According to DFT (r2SCAN), a neutral missing Ta atom (v_{Ta}) in CoTaP [Pnma, orthorhombic] (Ta-rich) has an energy of formation of 1.31 eV.
According to DFT (r2SCAN), a neutral missing C atom (v_{C}) in Nb2HfC2 [Immm, orthorhombic] (C-rich) has an energy of formation of 2.60 eV.
At the DFT (r2SCAN) level, a neutral missing Cd atom (v_{Cd}) in CdSiP2 chalcopyrite (Cd-rich) shows an energy of formation of 3.22 eV.
According to DFT (r2SCAN), a neutral missing Ca atom (v_{Ca}) in Ca14Si19 [R-3c, rhombohedral] (site 6b at 0 0 0, Ca-rich) has an energy of formation of 1.92 eV.